First-principles data

Compound & Space group & Case & Theory & Ionization potential [eV] \\
\hline
CsCl-type CsH & Pm-3m & (110) surface, 15.8 Å film & hybrid DFT (HSE06) & 3.44 \\
AgLaOSe & P4/nmm, No. 129 & (100) surface plane, 4.1 Å film & HISS & 5.22 \\
K2HgTe2 & C2/m & (110) surface, 14.6 Å film & HISS & 4.06 \\
PbMgS2 & C2/m, No. 12 & (100) surface plane, 5.6 Å film & DFT (r2SCAN) & 4.87 \\